First-principles data

Within r2SCAN+rVV10 on rescaled rev-vdW-DF2 geometries, one silver atom replacing aluminum in the uppermost plane of the aluminum-terminated (001) face of theta-CuAl2 (remark: the same calculation in rev-vdW-DF2 missed its lab check on pure metals) is found to have a substitution energy of Ag for Al relative to bulk Ag and bulk Al of 0.27 eV and an E_seg (vs. equivalent site 4.7 Å deep, negative when this site is preferred) of -0.26 eV.

Within DFT-r2SCAN, a Ga atom (bonded to 4 O at 1.83 to 1.90 Å) (the lower in coupling of 2 such) in low-density amorphous structure of InGaZnO4 at 4.75 grams per cubic centimetre (defect-free, quenched sample 3) (remark: such values missed their lab check; a learned potential made the glass) is found to have a C_Q (e²qQ/h) of ⁷¹Ga of -17.8 MHz and a quadrupolar asymmetry parameter ηQ of 0.43.

Within PBEsol on r2SCAN geometries, W_Ti substitutional defect in amorphous Ti42Si8N50 (mean over sites) (remark: not checked against measurements; a learned potential made the glass; sites were chosen for an easy hop of the host's atom) is found to have an impurity–vacancy binding energy with a neighboring V_Ti (positive values mean attraction) of 0.03 eV and a jump barrier into an adjacent titanium vacancy of 1.69 eV.

The etch step (*Si)Si(OH)3 + H2O(g) → *SiH + Si(OH)4(g) (H2O breaking the last Si-Si back bond; once the site has reacted with 2 H2O) on (111) surface of silicon with every outermost atom terminated by a single hydrogen atom (1.15 nm² cell) was studied in transition-state theory on r2SCAN+rVV10 (remark: this method missed its lab check on barriers), where its log base 10 of the number of barrier crossings per second per open site from the gas at 25 °C and 1 Torr equals -14.5, its log base 10 of the number of barrier crossings per second per open site from the gas at 250 °C and 1 Torr equals -7.8, its log base 10 of the number of barrier crossings per second per open site from the gas at 600 °C and 1 Torr equals -4.1, its log10(k/s⁻¹) for barrier crossing from the adsorbed state at 25 °C equals -11.8, its log10(k/s⁻¹) for barrier crossing from the adsorbed state at 250 °C equals -1.9 and its log10(k/s⁻¹) for barrier crossing from the adsorbed state at 600 °C equals 3.4.

Within harmonic transition-state theory on RPBE//rev-vdW-DF2, CH2NH(ads) → CH2N(ads) + H(ads) on Si-terminated NiSi2(111) is found to have a 200 °C forward rate constant, log10(k/s⁻¹) of 1.4, a 300 °C forward rate constant, log10(k/s⁻¹) of 3.4, a 400 °C forward rate constant, log10(k/s⁻¹) of 4.8, a log10 of the site-normalized backward rate constant in s⁻¹ at unit coverages, 300 °C of 2.6 and a log10 of the reaction probability per gas-surface collision at 300 °C of -7.6.

Within r2SCAN+rVV10, the reaction Si-O + HF → Si-F + H-O of one molecule with one Si-O bond in porous carbon-doped oxide (SiCOH) with a methyl-to-silicon ratio of 2:3 (Si27C18O45H54 supercell) (at one 1.62 Å bond picked for a low transition state, with the attacked Si bonded to 3 O and 1 C, and the leaving O to 2 Si at an angle of 136° to the bond) (remark: the glass is a bond-switching model; the highest of 2 saddles) is found to have a ZPE of the transition state minus that of the free gas and the empty glass of 0.02 eV.

Within rev-vdW-DF2, adsorbed CH3NC(CH3)NCH2 on Al/Ni-terminated NiAl(110) (remark: this method missed its lab check on binding energies) is found to have a harmonic ΔG_ads at 200 °C, 10 Pa of -0.90 eV, a harmonic ΔG_ads at 300 °C, 10 Pa of -0.60 eV and a harmonic ΔG_ads at 400 °C, 10 Pa of -0.30 eV.

an isolated neutral Tl–Tl atom pair (lowest electronic state found, spin-unrestricted) was studied in scalar-relativistic r2SCAN, where its N↑ − N↓ at 0.45 Å separation equals 0.00, its N↑ − N↓ at 0.5 Å separation equals 0.00, its N↑ − N↓ at 0.7 Å separation equals 0.00, its N↑ − N↓ at 0.8 Å separation equals 0.00, its N↑ − N↓ at 0.9 Å separation equals 0.00 and its N↑ − N↓ at 1 Å separation equals 0.00.

the reaction Ir(MeCp)(cod)* → Ir(MeCp)* + cod* on Ir(111) (cod: 1,5-cyclooctadiene) was studied in RPBE//rev-vdW-DF2 (remark: this method puts whole depositions too far uphill), where its reaction energy with each species adsorbed separately equals -1.24 eV.

Within rev-vdW-DF2//r2SCAN+rVV10, the reaction O-H* + Hf(MeCp)2Me(OMe) → O-Hf(MeCp)2Me* + MeOH (Hf(MeCp)2Me(OMe) = methoxo(methyl)bis(methylcyclopentadienyl)hafnium) on amorphous TiO2 with 4.1 OH per 100 Å² of surface (1.46 nm² cell) (remark: r2SCAN+rVV10 missed its lab check on barriers; one patch of a glass that a learned potential made) is found to have a surface reaction barrier starting from the adsorbed state of 0.44 eV and a saddle-point energy relative to the isolated reactants of -0.88 eV.

Within optB88-vdW//rev-vdW-DF2, the elementary step NbCl5(ads) + H(ads) → NbCl4(ads) + HCl(ads) on the Si-terminated (10-12) surface of NbSi2 (remark: the same calculation in rev-vdW-DF2 missed its lab check; a lower path, on which other bonds change too, may exist) is found to have an activation barrier from reactants adsorbed at infinite separation of 2.07 eV.

Within B2GP-PLYP-D3(BJ)//ωB97X-D3(BJ), gaseous WSCl⁻ (triplet, anion of: chlorosulfidotungsten) (remark: the singlet is spin-contaminated, so the true gap is probably about twice this; a ground state's spin is unsure) is found to have a singlet energy relative to the triplet (without ZPE) of 0.29 eV.

An Al atom (bonded to 3 Cl, and to F of the surface) of intact adsorbed AlCl3 on fluorinated MgO(111), with 13.1 bridging F per nm² (coverage 1.09 per nm²) was studied in HSE06 ΔSCF on r2SCAN+rVV10 geometries (remark: not checked against measurements), where its ΔEB(Al 2p3/2) relative to Al bound to 3 Cl in AlCl3(g) equals -1.86 eV.

Al2Ti in Cmmm (0.2 at.% excess Ti, with the a axis shorter than b) was studied in r2SCAN + transition-state theory with r2SCAN vibrations (remark: this method missed its lab check on diffusion in compounds; uses lower magnetic states in which it wasn't relaxed; a lower path may exist), where its diffusion activation energy Q in the b direction at 300 °C for net transport of entire formula units (not tracer diffusion) equals 3.27 eV, its base-10 logarithm of the formula-unit diffusion coefficient for net, non-tracer transport along [010], in cm²/s, at 100 °C equals -47.2, its base-10 logarithm of the formula-unit diffusion coefficient for net, non-tracer transport along [010], in cm²/s, at 300 °C equals -31.7, its base-10 logarithm of the formula-unit diffusion coefficient for net, non-tracer transport along [010], in cm²/s, at 400 °C equals -27.5, its b-axis D0 of the net-transport diffusivity of complete formula units, not tracer equals 0.001 cm²/s and its b-axis activation volume for net diffusive transport of whole formula units (not tracer diffusion) equals 0.86 atomic volumes.

Within RPBE//r2SCAN+rVV10, N,N-dimethylaniline adsorbed on bare TiN(100) (1.16 nm² cell) (remark: not checked against measurements) is found to have an adsorption energy of the intact molecule, negative when bound of 0.58 eV.

Carbon diffusing interstitially in body-centered cubic niobium metal (path: the lowest for long-range travel) was studied in DFT-PBEsol (remark: an unconfirmed saddle), where its barrier height for migration equals 1.44 eV.

A Ga atom (bonded to 4 O at 1.80 to 1.92 Å) in amorphous In-Ga oxide (In:Ga = 1:1) (defect-free, quenched sample 1) was studied in DFT-r2SCAN (remark: such values missed their lab check; a learned potential made the glass), where its C_Q (e²qQ/h) of ⁷¹Ga equals -22.2 MHz and its quadrupolar asymmetry parameter ηQ equals 0.35.

Within RPBE, the Si vacancy on Sc/Si-terminated CrB-type ScSi(010) (ideal cut, lowest-energy termination) (remark: the same calculation in r2SCAN missed its lab check on pure metals' adatoms; uses lower magnetic states in which it wasn't relaxed) is found to have an activation energy for migration along [001] of 2.43 eV, a diffusion activation energy Q = E_f + Em along [001], stoichiometric crystal at 300 °C of 4.16 eV, a migration barrier perpendicular to [001] of 2.88 eV and a total activation energy of diffusion (E_form + E_mig), direction perpendicular to [001], stoichiometric crystal at 300 °C of 4.61 eV.

Within r2SCAN+rVV10//rev-vdW-DF2, the decomposition of surface-bound MoOBr3 to surface-bound MoBr3 and oxygen adatom on Mo(111) (remark: this method puts whole depositions too far uphill) is found to have a reaction energy with each species adsorbed separately of -1.81 eV.

the (21-34) twin boundary in zirconium with the hexagonal close-packed structure was studied in DFT-r2SCAN (remark: not checked against measurements), where its work of separation of the perfect crystal along the grain boundary planes equals 3.77 J/m².

the gas-phase ion-pair formation e⁻ + InMe2(SiMe3) → InMe2⁻ + SiMe3⁺ + e⁻ was studied in B2GP-PLYP-D3(BJ)//ωB97X-D3(BJ) (remark: not checked against measurements), where its 0 K thermochemical limit for the reaction equals 7.59 eV.

Within ωB97M-V/C-PCM//B3LYP-D4, HF2⁻ attack on a Si(OH)3-OSi(OH)F2 cluster representing SiO2 with Si–O bond rupture in aqueous medium (3 further explicit waters, etchant at 1 mol/L, associative path) (remark: this method missed its lab check; the change with temperature is unreliable) is found to have a log10 of the Eyring rate constant per bond (s⁻¹) at 80 °C and 1 M etchant of 6.6.

Within r2SCAN+rVV10, single Al atom on freestanding pristine monolayer WSe2 in the 1H phase (where it lands) is found to have a QB(Al) of 0.90 e and a minimum Al–Se separation of 2.69 Å.

Within ωB97M-V/C-PCM//B3LYP-D4, Ti–O bond cleavage in Ti(OH)2F-OTi(OH)3 (a cluster model of TiO2) by F⁻ in aqueous solution (3 further explicit waters, etchant at 1 mol/L, a path on which the metal first binds the new group) (remark: this method missed its lab check; the change with temperature is unreliable; the metal has fewer neighbors than in many solids, so may react far more easily than its film; the metal may hold too few waters; ωB97M-V's barriers on metals are below measured ones; forms with a further bridge, which can be much lower, were left out) is found to have a log10 of the Eyring rate constant per bond (s⁻¹) at 80 °C and 1 M etchant of 5.7.

Within PBEsol + Boltzmann transport with a constant relaxation time, ThCr2Si2-type BaRu2As2 in I4/mmm (r2SCAN structure) (remark: the same calculation in r2SCAN missed its lab check on Hall coefficients for a constant mean free path) is found to have an ordinary Hall coefficient R0 at 295 K in a weak field parallel to a (negative for electron-like carriers) of 5.71 ×10⁻¹⁰ m³/C, a low-field ordinary Hall coefficient RH at 295 K for B ∥ c of -9.21 ×10⁻¹⁰ m³/C and an orientation-averaged normal Hall coefficient at 295 K (low field, negative for n-type conduction) of 0.735 ×10⁻¹⁰ m³/C.

Within rev-vdW-DF2 with HSE06 band edges, Mg_Ge in ordered Ge0.25Si0.75 in P-4m2 (an ordered alloy, with the pure elements as reservoirs) (remark: not checked against measurements) is found to have a defect formation energy with EF halfway between the VBM and CBM of 2.42 eV and a thermodynamically stable charge state at EF = E_VBM + Eg/2 of -1 e.

Palladium diffusing interstitially in beta-carborundum (path: the lowest for long-range travel, charge 0) was studied in DFT-r2SCAN (remark: a rival form or path lies close; not checked against measurements), where its migration barrier at a hydrostatic volumetric strain of -1.5% equals 1.894 eV, its migration barrier at a hydrostatic volumetric strain of +1.5% equals 1.773 eV, its lowest migration barrier over all orientations under -2% biaxial strain in the (001) plane equals 1.870 eV, its lowest migration barrier over all orientations under +2% biaxial strain in the (001) plane equals 1.648 eV, its Em under [110] uniaxial stress at -1% strain (most favourable orientation) equals 1.760 eV and its Em under [110] uniaxial stress at +1% strain (most favourable orientation) equals 1.674 eV.

polar orthorhombic (Pca21) HfO2 with Al on 6.25% of the cation sites and compensating vacancies on 1.56% of the O sites ((111) film at 0% biaxial strain, one quasi-random Hf30Al2O63 cell, single domain, axis 1 the long one and 3 along the polarization as counted from fluorite) was studied in DFT (LDA) (remark: not checked against measurements), where its piezoelectric stress coefficient e33 equals -1.36 C/m², its piezoelectric stress coefficient e31 equals -1.14 C/m², its piezoelectric stress coefficient e32 equals -1.44 C/m², its piezoelectric stress coefficient e15 equals -0.18 C/m² and its piezoelectric stress coefficient e24 equals 0.91 C/m².

Within DFT-r2SCAN, C_i in α-quartz germanium oxide in P3121 is found to have a nearest-neighbour C–O distance, charge state +4 of 1.28 Å, a nearest-neighbour C–O distance, charge state +2 of 1.12 Å and a nearest-neighbour C–O distance, charge state 0 of 1.19 Å.

gaseous Zr(NH2)3 (name: triamidozirconium) was studied in ωB97X-D3(BJ), where its zero-point energy equals 1.975 eV.

Within harmonic transition-state theory on RPBE//rev-vdW-DF2, H elimination from cyclo[CH(CH3)CH2CH2CH2CH2]* to give cyclo[C(CH3)CH2CH2CH2CH2]* + H* on the Si-terminated (011) face of PtSi (b < a < c) (remark: further bonds break past the saddle; the reactant is unbound in this method, so this means little) is found to have a 200 °C forward rate constant, log10(k/s⁻¹) of 3.6, a 300 °C forward rate constant, log10(k/s⁻¹) of 5.1 and a 400 °C forward rate constant, log10(k/s⁻¹) of 6.2.

Within r2SCAN+rVV10, wurtzite Al0.67Sc0.33N with substitutional Be (8.33% of cations) and substitutional O (8.33% of anions) (stress-free, one quasi-random Al28Sc16Be4N44O4 cell) (remark: not checked against measurements) is found to have a unit-cell parameter a of 3.255 Å and a lattice constant c of 4.948 Å.